DFT results

[r2SCAN meta-GGA] 2H-WSe2 [P63/mmc], Nb on W's site next to O on Se's site, 2H polytype, at the measured lattice, charge -1, Cs symmetry: mean distance from O to 2 W neighbours (for the defect's O) = 2.056 Å, net spin moment = 0 μB